Simulation summary

Calculations on La$_2$NSeF [C2/m] with r²SCAN yield a mean on site force constant (La) of 167 N/m, a mean on site force constant (N) of 146 N/m, a mean on site force constant (Se) of 72 N/m and a mean on site force constant (F) of 80 N/m.

Calculations on Sn$_2$SiS$_4$ [P2$_1$/c] with r2SCAN+rVV10 yield a mean on site force constant (Sn) of 69 N/m, a mean on site force constant (Si) of 300 N/m and a mean on site force constant (S) of 133 N/m.